## HP-Bi2O3 (P31c), +1.6% biaxial strain in the (10-10) plane
GGA-PBEsol results
remark: without LO-TO splitting
maximum zone-center phonon frequency (no LO-TO splitting): 542 cm^-1

## PtTiS2Se2 (P3m1)
PBEsol+DMFT results
largest lasting magnetic moment of any d shell in the paramagnetic regime: 0.064 μB
max. instantaneous d moment: 1.452 μB

## Zn2MgO3 (I-4m2), pressure: 10 GPa
GGA-PBEsol results
remark: without LO-TO splitting
maximum zone-center phonon frequency (no LO-TO splitting): 622 cm^-1

## Pd5TlAs (P4/mmm)
OFR2 results
near-Fermi-level density of states (DOS, window half-width ≈ 0.2 eV): 0.154 states/eV per atom

## CuAg2SbTe4 (I-42m)
r²SCAN results
remark: without LO-TO splitting
maximum zone-center phonon frequency (no LO-TO splitting): 170 cm^-1

## Zn2BeTe3 (P3m1)
LDA results
remark: doubtful: the result may owe much to the strain of another method's geometry
calculated direct gap Eg,dir: 1.523 eV

## SnSi5P8 (Pm)
mTASK results
remark: doubtful: the cells may differ in a second way, such as a distortion that only some of them made, so their differences needn't come from the stated change
mh* (harmonic average over directions): 0.802 mₑ

## AgCuBeGeSe4 (I-4)
r²SCAN results
D_calc: 5.442 g/cm^3
⟨dNN⟩: 2.354 angstrom
lattice parameter a: 5.429 angstrom
unit-cell edge length c: 11.78 angstrom
avg. distance from Cu to its 4 NNs: 2.409 angstrom
avg. distance from Ag to its 4 NNs: 2.586 angstrom

## CoNbTi4 (P4/mmm), shear strain of +6.75% between the [001] and [100] directions
HSE results
calculated band gap: 0.00 eV

## AlZn2Y3 (C2/m)
HSE results
calculated band gap: 0.00 eV

## MgTi2B6 (P6/mmm)
r²SCAN results
near-Fermi-level density of states (DOS, window half-width ≈ 0.2 eV): 0.195 states/eV per atom

## InCu2Ni (P4/mmm)
WC results
near-Fermi-level density of states (DOS, window half-width ≈ 0.2 eV): 0.483 states/eV per atom
average vF: 5.980 10⁵ m/s